Calculated properties

Formula	Symmetry	Case	expt.	Theory	Result
ordered GeS<sub>0.4</sub>Se<sub>0.2</sub>Te<sub>0.4</sub>	I4mm, #107	-	-	r²SCAN	calculated smallest direct gap 0.649 eV
NiTa<sub>3</sub>	Pm-3n, #223	-	-	HSE	density of states within about 0.2 eV of the Fermi level 0.665 states/eV per atom
EuS<sub>2</sub>	P2<sub>1</sub>/c, #14	-	-	r²SCAN+SOC	density of states within about 0.4 eV of the Fermi level 1.246 states/eV per atom; largest spin moment on one atom 6.171 μB; largest orbital moment on one atom, in size 0.541 μB
PdRhFe	P4/nmm, #129	-	-	GGA-PBEsol	net moment 1.04 μB per atom
KH<sub>2</sub>PO<sub>3</sub>Se	Cm, #8	-	-	r²SCAN	volume 14.8 Å³ per atom
CuAs2O4	P42/mbc	-	-	r²SCAN+D3(BJ)	hole mass (harmonic mean over directions) 2.479 m_e; largest spin moment on one atom 0.674 μB
ferroelectric monopotassium phosphate	-	-	KH2PO4 (I-42d): band gap 6.95 eV (298 K)	LDA	calculated smallest direct gap 5.366 eV
CdMg<sub>2</sub>S<sub>2</sub>Te	Cmc2<sub>1</sub>, #36	-	-	PET-OMat-S (machine-learned potential)	lowest optical phonon at the zone centre (negative if imaginary) 41.79 cm⁻¹
ZrSnO<sub>3</sub>	Amm2, #38	+1% (010) biaxial strain	-	HSE06+BSE	refractive index at 589 nm with excitons 2.597
Ti2TaSn	P42/mmc	-2% biaxial strain in the (001) plane	-	HLE17	density of states within about 0.2 eV of the Fermi level 1.784 states/eV per atom
MnP-type PdGe	Pnma	-1.2% biaxial strain in the (001) plane	-	r²SCAN	density of states within about 0.2 eV of the Fermi level 0.247 states/eV per atom; energy relative to the unstrained cell 2.923 meV/atom; mean in-plane stress, positive in tension -2.306 GPa
SnCa<sub>2</sub>Te<sub>3</sub>	P-3m1, #164	-	-	LDA	volume 30.3 Å³ per atom
Al<sub>3</sub>Cu<sub>3</sub>Pt	R3m, #160	-	-	LDA	volume 13.2 Å³ per atom
C<sub>12</sub>H<sub>11</sub>Cl<sub>3</sub>CoN<sub>6</sub>	P-1, #2	under 2 GPa pressure	-	r²SCAN+D3(BJ)	longest distance from Cl to its first shell of neighbours 2.483 Å; change in volume -10.39 %
FeB-type MnB	Pnma	spins up-up-down-down	MnB (Pnma): saturation moment per atom 0.96 μB	GGA-PBEsol	net moment 0.00 μB per atom
MnNa<sub>2</sub>RbO<sub>4</sub>	I-4, #82	lattice fixed to that of RbNa<sub>2</sub>ReO<sub>4</sub>	-	rMS-RPBEl	net moment 0.25 μB per atom